Compound  Case  Method  Remark  Magnitude of the vacuum-level step across the film [eV]
freestanding (100)-oriented tetragonal Hf0.5Zr0.5O2 (P42/nmc) thin film with a thickness of 8 cation layers  indexing cell: 3.6 × 3.6 × 5.2 Å, cation order: alternating Hf/Zr planes, HCl coverage: 3 per 37 Å² cell on each face  LDA on r²SCAN+rVV10 geometries  not checked against measurements; some molecules are loosely bound and turn easily; sensitive to the arrangement of H  0.00